| Formula | Space group | Functional | Shear modulus [GPa] | Young modulus [GPa] | Poisson's coefficient ν | D_calc [g/cm³] | Bulk modulus of elasticity [GPa] | Universal anisotropic index | measured |
|---|---|---|---|---|---|---|---|---|---|
| In2Au7Ag2 | Immm, orthorhombic | DFT-r2SCAN | 21.7 | 61.3 | 0.41 | 14.5 | 117 | 1.8 | - |
| Cr2Mn21C6 | P1 | DFT-r2SCAN | 98.4 | 235 | 0.19 | 7.19 | 127 | 0.04 | - |
| CaRh2GaGe | P4/nmm | DFT-r2SCAN | 40.0 | 108 | 0.36 | 7.25 | 125 | 0.22 | - |
| Ba2AgZnSn2 | P-6m2 | DFT-r2SCAN | 23.1 | 57.9 | 0.26 | 5.84 | 38.3 | 0.13 | - |
| CuSnTeO6 | C2/c | DFT-r2SCAN | 46.0 | 119 | 0.29 | 6.34 | 82.1 | 1.9 | - |
| BaCuPdF6 | C2 | DFT-r2SCAN | 12.9 | 36.0 | 0.40 | 4.72 | 57.4 | 5.4 | - |
| Al6Ta7 | R-3m, rhombohedral | DFT-r2SCAN | 98.6 | 249 | 0.27 | 11 | 177 | 0.13 | - |
| PtNi3Y2P4 | P-4m2, tetragonal | DFT-r2SCAN | 60.2 | 160 | 0.33 | 7.51 | 155 | 0.29 | - |
| Ca4Au3Si | Pmm2 | DFT-r2SCAN | 20.3 | 53.9 | 0.32 | 6.48 | 48.6 | 1.2 | - |
| Zn6GaAl5 | Cmmm | DFT-r2SCAN | 27.4 | 74.3 | 0.36 | 5.37 | 86.8 | 2.6 | - |
| In3Bi2O8 | C2/m, monoclinic | DFT-r2SCAN | 32.8 | 90.4 | 0.38 | 7.81 | 120 | 0.88 | - |
| Sr2AgIn6 | P-3m1 | DFT-r2SCAN | 16.6 | 44.2 | 0.33 | 6.60 | 44.5 | 0.11 | - |
| Al2Pd4ScY | P-6m2, hexagonal | DFT-r2SCAN | 38.9 | 105 | 0.35 | 7.14 | 121 | 0.05 | - |
| Al4RhMg2Ge2 | I4/mmm, tetragonal | DFT-r2SCAN | 45.1 | 115 | 0.28 | 4.20 | 86.8 | 0.15 | - |
| Ta3RhS6 | P6_322, hexagonal | DFT-r2SCAN | 76.0 | 185 | 0.22 | 8.03 | 108 | 0.10 | - |
| Ni2Mn3WP6O24 | P1, triclinic | r2SCAN+U | 38.1 | 103 | 0.35 | 3.91 | 107 | 0.90 | - |
| LiAlO2 | P41212 | DFT-r2SCAN | 54.7 | 139 | 0.27 | 2.63 | 100 | 0.32 | density = 2.61 g/cm³ (γ, theoretical (X-ray) density, from crystallographic data) |
| Hf2AuGa2 | P4/mbm | DFT-r2SCAN | 90.8 | 225 | 0.24 | 12.9 | 143 | 0.20 | - |
| YZr5In6 | Immm | DFT-r2SCAN | 49.0 | 125 | 0.27 | 7.56 | 90.6 | 0.83 | - |
| SnSrOTe | Pnma, orthorhombic | r2SCAN+rVV10 | 20.5 | 50.6 | 0.24 | 5.63 | 28.9 | 2.8 | - |
| Sn3Ag2Sr3 | Cmcm, orthorhombic | DFT-r2SCAN | 26.4 | 65.8 | 0.25 | 5.93 | 42.9 | 0.09 | - |
| Ti2SrAs2O | P4/mmm, tetragonal | DFT-r2SCAN | 28.6 | 76.5 | 0.34 | 5.05 | 69.0 | 4.1 | - |
| Ti2CrSr3O9 | C2/m, monoclinic | r2SCAN+U | 121 | 299 | 0.23 | 5.25 | 188 | 0.00 | - |
| ZnPd2CaSr | Imm2, orthorhombic | DFT-r2SCAN | 26.6 | 69.7 | 0.31 | 5.96 | 60.6 | 0.35 | - |